{"formula": "T-phase (P42/nmc) ZrO2 (101) film with 6 layers of metal ions and vacuum on both sides", "case": "orientation given for a 3.6 × 3.6 × 5.2 Å bulk cell, uncapped, indium doping in the outermost cation plane, 2 In in place of Zr with 1 oxygen vacancy per 45 Å² cell", "xc": "LDA on r2SCAN+rVV10 geometries", "remark": "the same calculation in r2SCAN+rVV10 missed its lab check; the doped film is only metastable with the dopants in the middle; includes a rearrangement of a face with the dopants in the middle", "energy change on moving In from the film's middle to the site, negative if favorable [eV per In]": -0.607}